{"formula": "Cu2Lu3CsTe6", "sg": "C2/m, No. 12", "xc": "r2SCAN+rVV10", "computed band-gap energy [eV]": 0.57}
{"formula": "RbUPuO6", "sg": "C2/m", "xc": "hybrid DFT (HSE06)", "computed band-gap energy [eV]": 2.55}